Computed values

formula & symmetry & case & method & remark & result \\
\hline
intermetallic PdCu$_{4}$AgAu$_{6}$(113) & Pmmm, No. 47 & - & DFT (r2SCAN) & - & WF 5.0 eV \\
ordered Ru$_{2}$Ge$_{0.5}$Si$_{2.5}$ & Pca2$_{1}$, No. 29 & P substituting for Si (PSi) & a hydrogen-like model (on r²SCAN's band mass) & a hydrogen-like estimate & dopant donor level below the CBM 0.00 eV; deepest defect energy level (above the VBM or below the CBM, whichever is closer) 0.00 eV \\